{"compound": "Sc4Mn2CH", "space_group": "Fd-3m", "system": "no spin", "method": "r²SCAN", "formation energy [eV per atom]": 0.15}
{"compound": "Al2 N3 Sc1", "space_group": "P6_3mc", "method": "r²SCAN", "density [g/cm³]": 3.53, "energy above competing phases [meV/atom]": 162, "cohesive energy [eV/atom]": 5.91}
{"compound": "Mn3 Si1", "space_group": "P6_3/mmc", "method": "r²SCAN", "density [g/cm³]": 6.36, "cohesive energy [eV/atom]": 3.80, "states at Fermi level [per eV per atom]": 0.493, "measured": "Mn3 Si1 (cubic, Fm-3m): density 6.6 g/cm³ (theoretical density)"}
{"compound": "B3 Mn1", "space_group": "P-6m2", "system": "double counting: fixed, bands: pbesol, kelvin: 600", "method": "PBEsol+DMFT at 600 K with a fixed double counting", "magnetic ions' share of the states at the poorer edge of the gap by DMFT, taken as 0 if there is no gap or a wide band sets it [%]": 0.00, "mean lasting moment of the Mn atoms by DMFT [μB]": 0.22}
{"compound": "In1 O4 Sb1", "space_group": "P2_1/c", "method": "r²SCAN+rVV10", "density [g/cm³]": 6.86, "cohesive energy [eV/atom]": 4.60, "measured": "In1 O4 Sb1 (monoclinic): density 6.89 g/cm³"}
{"compound": "Co4 Fe1 Y1", "space_group": "F-43m", "method": "revTPSS", "density [g/cm³]": 8.05, "states at Fermi level [per eV per atom]": 0.87}
{"compound": "Br3 Po1", "space_group": "P-1", "method": "r²SCAN+rVV10", "net magnetic moment [μB per atom]": 0.00}
{"compound": "YZrNi2Si2", "space_group": "P-6m2", "method": "the RPA on formation and cohesion (on r²SCAN's orbitals)", "remark": "from hcp Zr", "formation energy by the RPA [eV per atom]": -0.83}
{"compound": "Cu2 O4 Sr3", "space_group": "Pmmn", "system": "no spin", "method": "r²SCAN", "volume [Å³ per atom]": 15.1}
{"compound": "Re4FeAlB2", "space_group": "P-6m2", "method": "r²SCAN", "largest atomic moment [μB]": 2.66, "magnetisation [T]": 0.00, "size of the spin polarisation at Fermi level [%]": 0.00, "lead of parallel spins over the best other order [meV per magnetic atom]": -213}
{"compound": "ordered In0.5Ga0.5O", "space_group": "P2_1/m", "method": "r²SCAN", "formation energy [eV per atom]": -1.65}
{"compound": "Al1 Mg1 O1 P1", "space_group": "P2", "method": "r²SCAN+rVV10", "formation energy [eV per atom]": -1.78}
{"compound": "KMnSb", "space_group": "P4/nmm", "method": "r²SCAN+rVV10", "density [g/cm³]": 4.13, "energy above competing phases [meV/atom]": -165, "cohesive energy [eV/atom]": 2.94}
{"compound": "Na1 Ni3 O6", "space_group": "Pmm2", "method": "r²SCAN+U+rVV10", "volume [Å³ per atom]": 11.2}
{"compound": "Na2RuF6", "space_group": "P42/mnm", "method": "r²SCAN", "formation energy [eV per atom]": -2.53}
{"compound": "Mn3WO6", "space_group": "R-3", "method": "HSE06", "net magnetic moment [μB per atom]": 0.00}
{"compound": "Mg3 Mn2 N4", "space_group": "Cm", "method": "r²SCAN", "formation energy [eV per atom]": -0.75}
{"compound": "F8 Mg1 Mo1", "space_group": "P-1", "method": "r²SCAN+rVV10", "volume [Å³ per atom]": 12.4}
{"compound": "La3 Lu1 O6", "space_group": "R-3", "method": "r²SCAN", "volume [Å³ per atom]": 17.2}
{"compound": "Ba2Ti2Te5", "space_group": "P-1", "method": "r²SCAN", "net magnetic moment [μB per atom]": 0.00}
{"compound": "Al1 Ga1 Li2 Te4", "space_group": "I-4", "method": "r²SCAN+rVV10", "formation energy [eV per atom]": -0.77}
{"compound": "Cu2RhO2F", "space_group": "P21/m", "method": "r²SCAN", "formation energy [eV per atom]": -0.94}
{"compound": "zinc blende MgSe", "method": "diffusion Monte Carlo on cohesion (with LDA's fixed nodes)", "cohesive energy by diffusion Monte Carlo [eV per atom]": 3.55, "measured": "MgSe (phase not stated): cohesive energy 662 kJ/mol (heats of formation)"}
{"compound": "Na1 Se2 V1", "space_group": "R-3m", "method": "r²SCAN+rVV10", "remark": "the magnetic order is undecided", "largest atomic moment [μB]": 1.90, "magnetisation [T]": 0.28}
{"compound": "F1 Ir1 S1", "space_group": "R-3m", "method": "r²SCAN+rVV10", "formation energy [eV per atom]": -0.97}
{"compound": "La5 N6 Ni2 Sr1", "space_group": "P4mm", "method": "r²SCAN", "bulk modulus [GPa]": 116}
{"compound": "Fe2Ni2Ir", "space_group": "Pmmm", "method": "r²SCAN", "formation energy [eV per atom]": -0.11}
{"compound": "In1 O1 W1", "space_group": "R-3m", "method": "r²SCAN", "formation energy [eV per atom]": -0.85}
{"compound": "Ge1 H3 N2 Na1 O3 Rb4", "space_group": "P-1", "system": "gap: HSE06, wavelength: 589, thickness: 500", "method": "r²SCAN with independent particles and HSE06's gap, at long wavelengths", "long-wave refractive index by independent particles": 1.65, "long-wave birefringence by independent particles": 0.030}
{"compound": "LaTiVO6", "space_group": "P-1", "method": "r²SCAN", "volume [Å³ per atom]": 13.6}
{"compound": "O7 Si2 W1", "space_group": "P2_1", "method": "r²SCAN+rVV10", "formation energy [eV per atom]": -2.74}
{"compound": "CdZnS2", "space_group": "Pmc21", "system": "(100) surface", "method": "r²SCAN", "surface energy [J/m²]": 0.44}